First-principles data

- amorphous SiO<sub>2</sub> slab bearing 4.1 OH per square nanometer of surface, band of the symmetric C-H stretch of CH3 bonded to C (one mode per cell) at the reacting site after the step O-H* + Si(nPr)(OMe)3 → O-Si(nPr)(OMe)2* + MeOH, 1.5 nm² cell: r2SCAN+rVV10 (remark: one small patch, and a learned potential made the glass; the product may have lower forms) average length of the bonds undergoing the stretching vibration 1.093 Å, k<sub>∥</sub> (Cartesian, interatomic, along the bond) 29.7 eV/Å²
- otherwise H-terminated Si(110), band of the Si-H stretch of SiH bonded to three Si (2 modes per cell) at the reacting site after the step SbH3(g) → SbH2* + H* (at two bonded surface atoms (bare Si and bare Si)), 1.3 nm² cell: rev-vdW-DF2 (remark: the product may have lower forms) average length of the bonds undergoing the stretching vibration 1.508 Å